DFT results

Compound	Symmetry	System	Method	Remark	Isotropic ⁵⁹Co hyperfine coupling a [MHz]	Axial ⁵⁹Co hyperfine coupling b (A∥ = a + 2b) [MHz]
monoclinic zirconium(IV) oxide	-	cobalt dopant on a zirconium site, charge 0, spin 5/2, about C1 symmetry, nucleus: Co with 6 O at 1.84 to 2.15 Å, part of the defect and with the most spin	PBEsol on HSE06 geometries	transition-metal guests' couplings missed their lab check; the orbital term is left out, and may be large	-104	15.5
rutile germanium(IV) oxide	#136	cobalt dopant on a germanium site, charge 0, spin 1/2, about D2h symmetry, nucleus: Co with 6 O at 1.87 Å, part of the defect and with the most spin	DFT-HSE06	transition-metal guests' couplings missed their lab check; the orbital term is left out, and may be large	-116	-149
diamond cubic Si	Fd-3m	interstitial Co, charge 0, spin 1/2, about D3d symmetry, nucleus: Co with 6 Si at 2.33 Å, part of the defect and with the most spin	PBEsol on HSE06 geometries	transition-metal guests' couplings missed their lab check; not HSE06's ground state; another electronic state than HSE06's; not a gapped ground state in this method; the orbital term is left out, and may be large	-70.7	-17.4
α-aluminum(III) oxide	-	cobalt dopant on an aluminum site, charge -1, spin 3/2, about C3 symmetry, nucleus: Co with 6 O at 1.97 to 2.14 Å, part of the defect and with the most spin	r2SCAN on HSE06 geometries	transition-metal guests' couplings missed their lab check; the orbital term is left out, and may be large; in a test radical the isotropic part was over 25% off the all-electron value	-140	22.7